Relaxed structures from a DFT study of Nb on Si's site in SiC (P63mc)

They can include metastable forms and reference structures, such as a clean host or a free molecule. Learned potentials proposed many of the starting structures, and made any amorphous part.

A periodic cell (C200NbSi199, charge -1, net moment 2 μB), relaxed in HSE06:
400
Lattice="15.3638 0 0 -7.6819 13.3055 0 0 0 20.1123" pbc="T T T"
Si -0.002 0.001 -0.001
Si 9.219 0.001 -0.001
Si 12.291 0.001 -0.001
Si -1.537 2.661 -0.001
Si 4.609 2.66 0.002
Si 10.755 2.661 -0.001
Si -3.073 5.321 -0.001
Si 3.072 5.322 0.001
Si 6.146 5.322 0.001
Si 1.535 7.984 0.002
Si 4.609 7.984 0.001
Si 7.682 7.984 0.002
Si -3.073 10.645 0.045
C -0.002 0.001 1.884
C 3.057 0.015 1.864
C 6.161 0.014 1.864
C 9.219 0.001 1.884
C 12.291 0.001 1.884
C -1.538 2.661 1.884
C 1.532 2.664 1.88
C 4.609 2.662 1.887
C 7.686 2.664 1.88
C 10.755 2.661 1.884
C -3.073 5.321 1.884
C 0 5.317 1.88
C 3.072 5.322 1.886
C 6.146 5.322 1.886
C 9.218 5.317 1.88
C -1.532 7.963 1.864
C 1.537 7.983 1.887
C 4.609 7.984 1.886
C 7.681 7.983 1.887
C 10.75 7.963 1.864
C 3.077 10.647 1.88
C 6.14 10.647 1.88
C 0.02 10.651 1.864
C 9.198 10.651 1.864
C -3.073 10.645 1.968
Si -0.001 1.774 2.514
Si 3.065 1.781 2.517
Si 6.152 1.781 2.517
Si 9.219 1.774 2.514
Si 12.291 1.774 2.513
Si -1.537 4.435 2.514
Si 1.534 4.434 2.514
Si 4.609 4.436 2.516
Si 7.684 4.434 2.514
Si 10.755 4.435 2.514
Si -3.073 7.101 2.513
Si 0.001 7.087 2.517
Si 3.073 7.096 2.516
Si 6.145 7.096 2.516
Si 9.216 7.087 2.517
Si -4.667 9.725 2.511
Si -1.479 9.725 2.511
Si 1.545 9.761 2.517
Si 4.609 9.76 2.514
Si 7.673 9.761 2.517
Si -6.142 12.416 2.513
Si -0.004 12.416 2.513
Si 3.073 12.419 2.514
Si 6.145 12.419 2.514
Si -3.073 12.485 2.511
C -4.841 9.624 4.333
C -1.305 9.624 4.333
C -3.073 12.686 4.333
C -0.004 1.776 4.406
C 3.047 1.818 4.406
C 6.17 1.818 4.406
C 9.221 1.776 4.406
C 12.291 1.774 4.406
C -1.537 4.432 4.406
C 1.537 4.436 4.405
C 4.609 4.441 4.406
C 7.681 4.436 4.405
C 10.755 4.432 4.406
C -3.073 7.1 4.406
C 0.025 7.053 4.406
C 3.077 7.094 4.406
C 6.14 7.094 4.406
C 9.193 7.053 4.406
C 1.586 9.758 4.406
C 4.609 9.757 4.405
C 7.631 9.758 4.406
C -6.143 12.417 4.406
C -0.003 12.417 4.406
C 3.075 12.421 4.406
C 6.142 12.421 4.406
Nb -3.073 10.645 4.746
Si 0.001 -0.001 5.027
Si 9.216 -0.001 5.027
Si 12.291 0.002 5.027
Si 3.061 0.05 5.032
Si 6.157 0.05 5.032
Si 1.526 2.676 5.03
Si 4.609 2.667 5.024
Si 7.691 2.676 5.03
Si 10.756 2.66 5.027
Si 13.825 2.66 5.027
Si -3.073 5.324 5.027
Si 0.007 5.307 5.03
Si 3.072 5.322 5.026
Si 6.145 5.322 5.026
Si 9.21 5.307 5.03
Si -1.499 7.948 5.032
Si 10.717 7.948 5.032
Si 1.541 7.98 5.024
Si 4.609 7.984 5.026
Si 7.676 7.981 5.024
Si 0.049 10.63 5.032
Si 3.09 10.646 5.03
Si 6.128 10.646 5.03
Si 9.169 10.63 5.032
C -0.002 0.001 6.915
C 3.068 0.007 6.918
C 6.15 0.007 6.918
C 9.219 0.001 6.915
C 12.291 0.001 6.915
C -1.538 2.661 6.915
C 1.532 2.663 6.918
C 4.609 2.663 6.913
C 7.686 2.663 6.918
C 10.755 2.661 6.915
C -3.073 5.321 6.915
C -0.001 5.318 6.918
C 3.072 5.322 6.914
C 6.146 5.322 6.914
C 9.218 5.318 6.918
C -1.533 7.976 6.918
C 1.537 7.983 6.913
C 4.609 7.984 6.914
C 7.68 7.983 6.913
C 10.75 7.976 6.918
C 0.008 10.645 6.918
C 3.076 10.647 6.918
C 6.141 10.647 6.918
C 9.21 10.645 6.918
C -3.073 10.645 6.966
Si 1.537 0.887 7.545
Si 4.609 0.885 7.54
Si 7.681 0.887 7.545
Si 10.754 0.887 7.542
Si 13.828 0.887 7.542
Si -0.001 3.548 7.546
Si 3.072 3.547 7.54
Si 6.146 3.547 7.54
Si 9.219 3.548 7.546
Si 12.291 3.549 7.542
Si -1.537 6.21 7.545
Si 1.535 6.21 7.54
Si 4.609 6.21 7.54
Si 7.683 6.21 7.54
Si 10.754 6.21 7.545
Si -3.073 8.887 7.531
Si -0.003 8.872 7.54
Si 3.072 8.872 7.54
Si 6.146 8.872 7.54
Si 9.22 8.872 7.54
Si -4.595 11.523 7.531
Si -1.551 11.523 7.531
Si 1.536 11.531 7.545
Si 4.609 11.533 7.546
Si 7.682 11.531 7.545
C 1.533 0.889 9.438
C 4.609 0.887 9.436
C 7.684 0.889 9.438
C 10.755 0.888 9.436
C 13.826 0.888 9.436
C -0.001 3.548 9.438
C 3.072 3.548 9.435
C 6.145 3.548 9.435
C 9.219 3.548 9.438
C 12.291 3.548 9.436
C -1.536 6.206 9.438
C 1.536 6.21 9.435
C 4.609 6.21 9.434
C 7.682 6.21 9.435
C 10.754 6.206 9.438
C -3.073 8.86 9.44
C -0.001 8.871 9.436
C 3.072 8.871 9.435
C 6.145 8.871 9.435
C 9.218 8.871 9.436
C -4.619 11.537 9.44
C -1.528 11.537 9.44
C 1.539 11.533 9.438
C 4.609 11.533 9.438
C 7.678 11.533 9.438
Si -3.073 10.645 10.04
Si -0.001 0 10.056
Si 9.218 0 10.056
Si 12.291 0.001 10.056
Si -1.537 2.661 10.056
Si 1.536 2.661 10.056
Si 4.609 2.659 10.054
Si 7.682 2.661 10.056
Si 10.755 2.661 10.056
Si -3.073 5.322 10.056
Si -0.001 5.323 10.056
Si 3.072 5.322 10.053
Si 6.145 5.322 10.053
Si 9.218 5.323 10.056
Si -4.607 7.984 10.055
Si -1.54 7.984 10.055
Si 1.534 7.985 10.054
Si 4.609 7.984 10.053
Si 7.684 7.985 10.054
Si -6.144 10.647 10.055
Si -0.002 10.647 10.055
Si 3.072 10.645 10.056
Si 6.145 10.645 10.056
Si -4.611 13.303 10.055
Si -1.535 13.303 10.055
C -0.001 0 11.943
C 3.072 0.002 11.944
C 6.145 0.002 11.944
C 9.218 0 11.943
C 12.291 0 11.943
C -1.537 2.661 11.943
C 1.537 2.662 11.943
C 4.609 2.662 11.942
C 7.681 2.662 11.943
C 10.754 2.661 11.942
C -3.073 5.322 11.943
C 0 5.323 11.943
C 3.073 5.323 11.941
C 6.145 5.323 11.941
C 9.217 5.323 11.943
C -1.535 7.983 11.944
C 1.536 7.983 11.942
C 4.609 7.983 11.941
C 7.681 7.983 11.942
C 10.753 7.983 11.944
C -3.073 10.645 11.938
C 0.001 10.644 11.944
C 3.073 10.644 11.943
C 6.145 10.644 11.943
C 9.217 10.644 11.944
Si 0 1.774 12.57
Si 3.073 1.774 12.571
Si 6.145 1.774 12.571
Si 9.217 1.774 12.57
Si 12.291 1.774 12.57
Si -1.536 4.436 12.57
Si 1.536 4.436 12.57
Si 4.609 4.435 12.569
Si 7.681 4.436 12.57
Si 10.754 4.436 12.57
Si -3.073 7.098 12.57
Si -0.001 7.097 12.571
Si 3.072 7.097 12.569
Si 6.145 7.097 12.569
Si 9.218 7.097 12.571
Si -4.608 9.758 12.568
Si -1.538 9.758 12.568
Si 1.535 9.758 12.571
Si 4.609 9.757 12.57
Si 7.682 9.758 12.571
Si -6.145 12.418 12.57
Si -3.073 12.417 12.568
Si -0.001 12.418 12.57
Si 3.072 12.418 12.57
Si 6.145 12.418 12.57
C 0 1.775 14.461
C 3.073 1.774 14.463
C 6.145 1.774 14.463
C 9.218 1.775 14.461
C 12.291 1.774 14.462
C -1.536 4.435 14.461
C 1.537 4.436 14.461
C 4.609 4.436 14.462
C 7.681 4.436 14.461
C 10.754 4.435 14.461
C -3.073 7.097 14.463
C 0 7.097 14.463
C 3.073 7.096 14.462
C 6.145 7.096 14.462
C 9.218 7.097 14.463
C -4.609 9.758 14.463
C -1.537 9.758 14.463
C 1.536 9.757 14.463
C 4.609 9.757 14.461
C 7.682 9.757 14.463
C -6.146 12.419 14.463
C -3.073 12.418 14.463
C 0 12.419 14.463
C 3.073 12.418 14.461
C 6.145 12.418 14.461
Si -0.001 0 15.081
Si 3.073 -0.001 15.084
Si 6.145 -0.001 15.084
Si 9.218 0 15.081
Si 12.291 0 15.082
Si -1.537 2.661 15.082
Si 1.537 2.662 15.082
Si 4.609 2.662 15.083
Si 7.681 2.662 15.082
Si 10.754 2.661 15.082
Si -3.073 5.322 15.081
Si 0 5.323 15.082
Si 3.073 5.323 15.083
Si 6.145 5.323 15.083
Si 9.217 5.323 15.082
Si -4.609 7.985 15.084
Si -1.538 7.985 15.084
Si 1.536 7.983 15.083
Si 4.609 7.983 15.083
Si 7.681 7.983 15.083
Si -6.145 10.645 15.084
Si -3.073 10.645 15.084
Si -0.002 10.645 15.084
Si 3.073 10.644 15.082
Si 6.145 10.644 15.082
C -0.002 0.001 16.965
C 3.072 -0.001 16.971
C 6.145 -0.001 16.971
C 9.219 0.001 16.965
C 12.291 0.001 16.967
C -1.537 2.661 16.967
C 1.536 2.662 16.967
C 4.609 2.662 16.969
C 7.681 2.662 16.967
C 10.755 2.661 16.967
C -3.073 5.321 16.965
C 0 5.322 16.967
C 3.073 5.323 16.969
C 6.145 5.323 16.969
C 9.217 5.322 16.967
C -4.608 7.984 16.971
C -1.538 7.984 16.971
C 1.537 7.983 16.969
C 4.609 7.983 16.969
C 7.681 7.983 16.969
C -6.145 10.646 16.971
C -3.073 10.645 16.971
C -0.002 10.646 16.971
C 3.073 10.644 16.967
C 6.145 10.644 16.967
Si 1.534 0.888 17.595
Si 4.609 0.888 17.599
Si 7.683 0.888 17.595
Si 10.754 0.887 17.597
Si 13.827 0.887 17.597
Si -0.001 3.548 17.597
Si 3.072 3.548 17.599
Si 6.145 3.548 17.599
Si 9.218 3.548 17.597
Si 12.291 3.548 17.597
Si -1.537 6.208 17.595
Si 1.536 6.21 17.599
Si 4.609 6.21 17.6
Si 7.682 6.21 17.599
Si 10.755 6.208 17.595
Si -3.073 8.875 17.606
Si 0 8.87 17.599
Si 3.072 8.871 17.599
Si 6.145 8.871 17.599
Si 9.217 8.87 17.599
Si -4.606 11.53 17.606
Si -1.54 11.53 17.606
Si 1.537 11.533 17.595
Si 4.609 11.532 17.597
Si 7.68 11.533 17.595
C 1.531 0.889 19.481
C 4.609 0.889 19.487
C 7.686 0.889 19.481
C 10.755 0.888 19.488
C 13.826 0.888 19.488
C -0.001 3.548 19.486
C 3.072 3.548 19.49
C 6.145 3.548 19.49
C 9.219 3.548 19.486
C 12.291 3.547 19.488
C -1.537 6.204 19.481
C 1.536 6.209 19.49
C 4.609 6.21 19.491
C 7.682 6.209 19.49
C 10.755 6.204 19.481
C -3.073 8.875 19.502
C 0.001 8.87 19.487
C 3.072 8.871 19.49
C 6.145 8.871 19.49
C 9.217 8.87 19.487
C -4.606 11.529 19.502
C -1.541 11.529 19.502
C 1.54 11.535 19.481
C 4.609 11.533 19.486
C 7.677 11.535 19.481
Si 3.066 0.005 20.106
Si 6.151 0.005 20.106
Si 1.534 2.661 20.11
Si 7.684 2.661 20.11
Si -0.002 5.321 20.11
Si 9.219 5.321 20.11
Si -1.535 7.976 20.106
Si 10.753 7.976 20.106
Si 0.007 10.647 20.106
Si 3.073 10.647 20.11
Si 6.144 10.647 20.11
Si 9.21 10.647 20.106

A periodic cell (C200NbSi199, charge +1), relaxed in DD-r2SCAN (15.1% exact exchange):
400
Lattice="15.3472 0 0 -7.6736 13.291 0 0 0 20.0951" pbc="T T T"
Si 0 0.001 -0.001
Si 3.069 0 -0.001
Si 6.138 0 -0.001
Si 9.207 0.001 -0.001
Si 12.277 0.001 -0.002
Si -1.535 2.659 -0.002
Si 1.534 2.658 -0.001
Si 4.604 2.658 -0.001
Si 7.673 2.658 -0.001
Si 10.743 2.659 -0.002
Si -3.07 5.317 -0.002
Si -0.001 5.316 -0.002
Si 3.069 5.317 -0.001
Si 6.139 5.317 -0.001
Si -4.604 7.975 -0.002
Si -1.536 7.975 -0.002
Si 1.534 7.975 -0.001
Si 4.604 7.975 -0.001
Si 7.673 7.975 -0.001
Si -6.139 10.634 -0.001
Si -3.07 10.634 -0.001
Si -0.001 10.634 -0.001
Si 3.069 10.634 -0.001
Si 6.138 10.634 -0.001
C 0 0.001 1.883
C 3.069 0 1.883
C 6.138 0 1.883
C 9.207 0.001 1.882
C 12.277 0.001 1.882
C -1.535 2.659 1.883
C 1.534 2.658 1.883
C 4.604 2.658 1.883
C 7.673 2.658 1.882
C 10.743 2.659 1.882
C -3.07 5.317 1.882
C -0.001 5.316 1.882
C 3.069 5.317 1.885
C 6.138 5.317 1.885
C 9.208 5.316 1.882
C -4.604 7.975 1.882
C -1.536 7.975 1.882
C 1.535 7.975 1.885
C 4.604 7.975 1.885
C 7.673 7.975 1.885
C -6.139 10.634 1.883
C -3.07 10.634 1.883
C -0.001 10.634 1.883
C 3.069 10.633 1.885
C 6.138 10.633 1.885
Si -0.001 1.773 2.509
Si 3.069 1.772 2.51
Si 6.138 1.772 2.51
Si 9.208 1.773 2.509
Si 12.277 1.773 2.509
Si -1.536 4.43 2.509
Si 1.532 4.43 2.507
Si 4.604 4.429 2.508
Si 7.675 4.43 2.507
Si 10.743 4.43 2.509
Si -3.07 7.088 2.509
Si -0.002 7.088 2.507
Si 3.07 7.089 2.51
Si 6.138 7.089 2.51
Si 9.209 7.088 2.507
Si -4.604 9.747 2.51
Si -1.536 9.747 2.51
Si 1.533 9.748 2.508
Si 4.604 9.747 2.51
Si 7.674 9.748 2.508
Si -6.139 12.406 2.51
Si -3.07 12.406 2.511
Si -0.001 12.406 2.51
Si 3.069 12.407 2.507
Si 6.138 12.407 2.507
C -0.001 1.773 4.4
C 3.069 1.772 4.401
C 6.139 1.772 4.401
C 9.209 1.773 4.4
C 12.277 1.773 4.4
C -1.536 4.43 4.401
C 1.531 4.429 4.398
C 4.604 4.429 4.4
C 7.676 4.429 4.398
C 10.743 4.43 4.4
C -3.07 7.088 4.4
C -0.003 7.087 4.398
C 3.07 7.089 4.407
C 6.138 7.089 4.407
C 9.211 7.087 4.398
C -4.604 9.747 4.401
C -1.535 9.747 4.401
C 1.533 9.748 4.4
C 4.604 9.746 4.407
C 7.674 9.748 4.4
C -6.139 12.406 4.401
C -3.07 12.406 4.402
C -0.001 12.406 4.401
C 3.069 12.409 4.398
C 6.138 12.409 4.398
Si 0 0.002 5.018
Si 3.069 0 5.021
Si 6.138 0 5.021
Si 9.207 0.002 5.018
Si 12.277 0.003 5.018
Si -1.536 2.659 5.02
Si 1.533 2.657 5.018
Si 4.604 2.656 5.02
Si 7.674 2.657 5.018
Si 10.743 2.659 5.02
Si -3.07 5.316 5.02
Si -0.003 5.315 5.018
Si 3.065 5.311 5.011
Si 6.143 5.311 5.011
Si 9.21 5.315 5.018
Si -4.603 7.975 5.018
Si -1.537 7.975 5.018
Si 1.527 7.974 5.011
Si 4.604 7.975 5.023
Si 7.68 7.974 5.011
Si -6.138 10.634 5.02
Si -3.07 10.634 5.021
Si -0.002 10.634 5.02
Si 3.066 10.64 5.011
Si 6.141 10.64 5.011
C 0 0.004 6.904
C 3.069 0.001 6.907
C 6.138 0.001 6.907
C 9.208 0.004 6.904
C 12.277 0.003 6.905
C -1.536 2.659 6.906
C 1.531 2.657 6.904
C 4.604 2.657 6.907
C 7.676 2.657 6.904
C 10.743 2.659 6.906
C -3.07 5.316 6.906
C -0.002 5.316 6.905
C 3.06 5.308 6.897
C 6.147 5.308 6.897
C 9.21 5.316 6.905
C -4.602 7.973 6.904
C -1.538 7.973 6.904
C 1.523 7.972 6.897
C 4.604 7.975 6.949
C 7.685 7.972 6.897
C -6.138 10.634 6.907
C -3.07 10.633 6.907
C -0.002 10.634 6.907
C 3.066 10.645 6.897
C 6.141 10.645 6.897
Si 1.534 0.886 7.533
Si 4.604 0.884 7.534
Si 7.673 0.886 7.533
Si 10.742 0.889 7.533
Si 13.813 0.889 7.533
Si -0.002 3.543 7.533
Si 3.064 3.534 7.531
Si 6.143 3.534 7.531
Si 9.21 3.543 7.533
Si 12.277 3.545 7.534
Si -1.538 6.202 7.533
Si 1.528 6.199 7.528
Si 4.604 6.16 7.496
Si 7.679 6.199 7.527
Si 10.745 6.202 7.533
Si -3.07 8.861 7.533
Si -0.012 8.862 7.531
Si 3.032 8.882 7.496
Si 6.175 8.882 7.496
Si 9.219 8.862 7.531
Si -4.602 11.521 7.534
Si -1.537 11.521 7.534
Si 1.527 11.529 7.531
Si 4.604 11.526 7.528
Si 7.68 11.529 7.531
C 1.536 0.886 9.424
C 4.604 0.883 9.425
C 7.671 0.885 9.424
C 10.742 0.889 9.425
C 13.813 0.889 9.425
C -0.002 3.543 9.425
C 3.058 3.52 9.424
C 6.149 3.52 9.424
C 9.209 3.543 9.425
C 12.277 3.545 9.426
C 4.603 6.051 9.381
C -1.538 6.202 9.425
C 1.531 6.201 9.423
C 7.676 6.201 9.423
C 10.745 6.202 9.425
C -3.07 8.863 9.424
C -0.027 8.864 9.424
C 2.937 8.937 9.381
C 6.27 8.937 9.381
C 9.234 8.864 9.424
C -4.602 11.521 9.425
C -1.538 11.521 9.425
C 1.519 11.541 9.424
C 4.604 11.523 9.423
C 7.689 11.541 9.424
Si 0.004 0.014 10.05
Si 3.07 0 10.048
Si 6.138 0 10.048
Si 9.203 0.014 10.05
Si 12.277 0.012 10.048
Si 1.525 2.647 10.05
Si 4.604 2.648 10.048
Si 7.682 2.647 10.05
Si 10.745 2.66 10.048
Si 13.81 2.66 10.048
Si -0.011 5.311 10.048
Si 9.218 5.311 10.048
Si 12.277 5.314 10.048
Si -4.59 7.973 10.05
Si -1.549 7.973 10.05
Nb 4.604 7.975 9.972
Si -6.13 10.639 10.048
Si -3.07 10.634 10.048
Si -0.01 10.639 10.048
Si 3.035 5.271 10.055
Si 6.173 5.271 10.054
Si 1.478 7.968 10.055
Si 7.729 7.968 10.054
Si 3.047 10.686 10.055
Si 6.16 10.686 10.054
C 0 0.003 11.933
C 3.069 0 11.931
C 6.138 0 11.931
C 9.207 0.003 11.933
C 12.277 0.002 11.932
C -1.535 2.659 11.932
C 1.532 2.656 11.933
C 4.604 2.657 11.931
C 7.675 2.656 11.933
C 10.743 2.659 11.932
C -3.07 5.316 11.932
C -0.002 5.316 11.932
C 3.066 5.312 11.933
C 6.142 5.312 11.933
C 9.209 5.316 11.932
C -4.602 7.974 11.933
C -1.538 7.974 11.933
C 1.528 7.975 11.933
C 7.679 7.975 11.933
C -6.138 10.634 11.931
C -3.07 10.634 11.931
C -0.002 10.634 11.931
C 3.066 10.639 11.933
C 6.141 10.639 11.933
C 4.603 7.975 12.009
Si -0.002 1.773 12.565
Si 3.068 1.771 12.562
Si 6.139 1.771 12.562
Si 9.209 1.773 12.565
Si 12.277 1.775 12.563
Si -1.538 4.429 12.563
Si 1.527 4.424 12.567
Si 4.604 4.424 12.565
Si 7.681 4.424 12.567
Si 10.745 4.429 12.563
Si -3.07 7.087 12.565
Si -0.01 7.086 12.567
Si 3.044 7.074 12.581
Si 6.163 7.074 12.581
Si 9.218 7.086 12.567
Si -4.602 9.747 12.562
Si -1.537 9.747 12.562
Si 1.528 9.751 12.565
Si 4.604 9.776 12.581
Si 7.679 9.751 12.565
Si -6.138 12.407 12.562
Si -3.07 12.405 12.561
Si -0.002 12.407 12.562
Si 3.067 12.415 12.567
Si 6.141 12.416 12.567
C -3.07 12.406 14.45
C -0.001 1.773 14.452
C 3.069 1.773 14.45
C 6.138 1.772 14.45
C 9.208 1.773 14.452
C 12.277 1.773 14.451
C -1.536 4.43 14.451
C 1.533 4.429 14.453
C 4.604 4.431 14.451
C 7.674 4.429 14.452
C 10.743 4.43 14.451
C -3.07 7.088 14.452
C -0.002 7.088 14.453
C 3.063 7.086 14.459
C 6.144 7.086 14.459
C 9.209 7.088 14.453
C -4.605 9.747 14.451
C -1.535 9.747 14.451
C 1.534 9.747 14.451
C 7.673 9.747 14.451
C 4.603 9.754 14.46
C -6.139 12.406 14.451
C -0.001 12.406 14.45
C 3.068 12.407 14.453
C 6.139 12.407 14.453
Si 0.001 0.002 15.075
Si 3.07 0 15.073
Si 6.138 0 15.073
Si 9.206 0.002 15.075
Si 12.277 0.003 15.075
Si -1.536 2.659 15.074
Si 1.534 2.657 15.075
Si 4.604 2.656 15.074
Si 7.673 2.657 15.075
Si 10.743 2.659 15.074
Si -3.07 5.316 15.074
Si -0.002 5.316 15.075
Si 3.067 5.311 15.079
Si 6.14 5.311 15.079
Si 9.21 5.316 15.075
Si -4.603 7.976 15.075
Si -1.537 7.976 15.075
Si 1.529 7.976 15.079
Si 4.603 7.975 15.074
Si 7.678 7.976 15.079
Si -6.138 10.634 15.074
Si -3.07 10.634 15.073
Si -0.002 10.634 15.074
Si 3.065 10.638 15.079
Si 6.142 10.638 15.079
C 0 0 16.956
C 3.069 0 16.955
C 6.138 0 16.955
C 9.207 0 16.956
C 12.277 0.001 16.956
C -1.535 2.659 16.956
C 1.534 2.658 16.956
C 4.604 2.658 16.956
C 7.673 2.658 16.956
C 10.743 2.659 16.956
C -3.07 5.317 16.956
C -0.001 5.317 16.956
C 3.069 5.316 16.958
C 6.138 5.316 16.958
C 9.208 5.317 16.956
C -4.605 7.975 16.956
C -1.535 7.975 16.956
C 1.533 7.975 16.958
C 4.603 7.975 16.955
C 7.674 7.975 16.958
C -6.139 10.633 16.956
C -3.07 10.633 16.955
C -0.001 10.633 16.956
C 3.068 10.634 16.958
C 6.139 10.634 16.958
Si 1.535 0.886 17.585
Si 4.604 0.886 17.584
Si 7.673 0.886 17.585
Si 10.742 0.887 17.585
Si 13.812 0.887 17.585
Si -0.001 3.544 17.585
Si 3.069 3.543 17.586
Si 6.138 3.543 17.586
Si 9.208 3.544 17.585
Si 12.277 3.545 17.585
Si -1.536 6.203 17.585
Si 1.533 6.202 17.586
Si 4.604 6.202 17.586
Si 7.674 6.202 17.586
Si 10.743 6.203 17.585
Si -3.07 8.862 17.585
Si -0.002 8.862 17.586
Si 3.068 8.861 17.586
Si 6.139 8.861 17.586
Si 9.209 8.862 17.586
Si -4.604 11.52 17.584
Si -1.536 11.52 17.584
Si 1.533 11.52 17.586
Si 4.604 11.52 17.586
Si 7.674 11.52 17.586
C 1.535 0.886 19.474
C 4.604 0.886 19.474
C 7.673 0.886 19.474
C 10.742 0.886 19.474
C 13.812 0.886 19.474
C 0 3.544 19.474
C 3.069 3.544 19.475
C 6.138 3.545 19.475
C 9.208 3.544 19.474
C 12.277 3.545 19.474
C -1.535 6.203 19.473
C 1.534 6.203 19.474
C 4.604 6.203 19.475
C 7.673 6.203 19.474
C 10.743 6.203 19.474
C -3.07 8.862 19.474
C 0 8.861 19.475
C 3.069 8.861 19.475
C 6.138 8.861 19.475
C 9.208 8.861 19.475
C -4.605 11.52 19.474
C -1.535 11.52 19.474
C 1.534 11.519 19.475
C 4.604 11.519 19.474
C 7.673 11.519 19.475
Si 9.208 5.316 20.093
